First-principles data

Q: What does rev-vdW-DF2//r²SCAN+rVV10 give for the reaction O-WCl4* + H2O2 → O-WCl3(OOH)* + HCl (co-reactant's ligand exchange; following O-H* + WCl5 → O-WCl4* + HCl; the grafted W is bonded to one O and one OH of the surface) on α-cristobalite SiO₂(101) terminated by 4.9 non-geminal single silanol groups per nm² (1.63 nm² cell) (remark: r2SCAN+rVV10 missed its lab check on barriers; a lower path may exist; the saddle may be that of another motion)?
A: The activation energy from the adsorbed state is 0.95 eV, the ETS relative to separated reactants is -0.23 eV, the activation energy of the reverse reaction starting from an intermediate is 0.22 eV and the overall energy barrier including desorption (largest rise from any state to a later one) is 1.05 eV.